DFT results

Zn3SSeTe [Imm2], neutral V_S, relative to the pure elements, supercell of 30 atoms
functional: DFT-LDA
remark: doubtful: it includes the strain energy of another functional's geometry
formation enthalpy: 4.13 eV

Nb4AsP3 [Pc], neutral P_As, relative to the pure elements, supercell of 32 atoms
functional: PET-OMAD-S (machine-learned potential)
formation enthalpy: -0.78 eV

Au5Ag6Ga [C2/m], neutral Ag_Au (next to 6 Ag, 4 Au and 2 Ga), relative to the pure elements, supercell of 36 atoms
functional: DFT (PBEsol)
formation enthalpy: 0.03 eV

BaSi6 [Cmcm], neutral V_Si (site 2 of 3), in the silicon-rich limit, using a cell of 28 atoms
functional: DFT (PBEsol)
remark: doubtful: it relaxed to a cell whose proportions differ from the given one's by over 8%
formation enthalpy: 1.10 eV